DFT results

At the PBEsol level, AgGaOTe [R3m, #160] (at 2 gigapascals) shows a calculated band gap of 0.00 eV.
According to LDA, ScTaP2Cl2 [P2/m] (at 4 GPa) has a calculated band gap of 0.00 eV.